Calculated properties

crystal; symmetry; case; theory; remark; work function [eV]
(100)-oriented Ga2Al3Sb5 surface; I-4m2, #119; slab thickness = 6.5 Å; PBEsol; doubtful; 4.79
HfS2 (hafnium(IV) sulfide); -; Hf-site Nb in a sheet, 1/16 substitution; PBEsol; -; 5.46
(100)-oriented RhCu3 surface; I4/mmm, #139; slab thickness = 5.5 Å; r2SCAN+SOC; -; 4.77
Ru2AuAl3; P4/mmm; (110) surface, 10.9 Å film; r2SCAN+SOC; -; 4.80
Mo2AlC; R3m; (11-20) surface, 7.5 Å film; HSE06; -; 3.83
(101)-oriented Ta5W4Zn surface; P4/mmm, #123; slab thickness = 12.7 Å; HSE06; -; 3.91
SrCa2Zn2Ga2; R-3m; (11-20) surface, 6.7 Å film; PBEsol; -; 3.19
MgLa3Al; -; slab model of the (001) surface, thickness ≈ 11 Å, indexed as {110} in the underlying tetragonal cell, Lu substituted for the outermost La; r2SCAN; -; 3.52
Ta10Nb; -; slab model of the (001) surface, ~7 Å thick ({510} of the parent cubic lattice), outermost Ta replaced by Ti; PBEsol; -; 3.58
(010)-oriented Bi3SbTe2 surface; C2/c, #15; slab thickness = 13.9 Å; PBEsol; -; 3.87
Rh5Pt; P4/mmm; (110) surface, 7.6 Å film; MS0; -; 5.26
(110)-oriented TiRhCu surface; I4mm, #107; slab thickness = 4.4 Å; r2SCAN; -; 4.45
(001)-oriented PtSbAs surface; P213, #198; slab thickness = 9.3 Å; PBEsol; -; 4.94
(10-10)-oriented YRhZn surface; P-62m, #189; slab thickness = 18.3 Å; r2SCAN; -; 3.03
(100)-oriented LaZnAl surface; C2/m, #12; slab thickness = 7.6 Å; r2SCAN+SOC; -; 4.06
Ti3Pd3Ge2Si; -; slab model of the (10-10) surface, thickness ≈ 11 Å, indices referred to the ordered cell, Sn substituted for the outermost Ge; r2SCAN; doubtful; 4.12
(10-10)-oriented CrPdP surface; P-62m, #189; slab thickness = 5.5 Å; rev-vdW-DF2+SOC; -; 4.50
(100)-oriented Zr4Ag3 surface; I4/mmm, #139; slab thickness = 5.0 Å; r2SCAN; -; 3.48
(010)-oriented La3Pt2NiZnSn2 surface; Amm2, #38; slab thickness = 12.9 Å; r2SCAN; -; 2.60
(001)-oriented tetragonal yttrium dicarbide surface; I4/mmm, #139; slab thickness = 9.2 Å; r2SCAN+rVV10; -; 4.32
(110)-oriented Hf2ZrNi surface; P4/mmm, #123; slab thickness = 8.9 Å; r2SCAN; -; 3.77
(010)-oriented WPt2 surface; Immm, #71; slab thickness = 7.9 Å; PBEsol; -; 5.27
Pt8Al; -; slab model of the (100) surface, ~8 Å thick ({110} of the parent cubic lattice), outermost Pt replaced by Ni; v2-sregTM; -; 4.29
(101)-oriented CuAl2Se4 surface; I-42m, #121; slab thickness = 19.1 Å; PBEsol; -; 5.76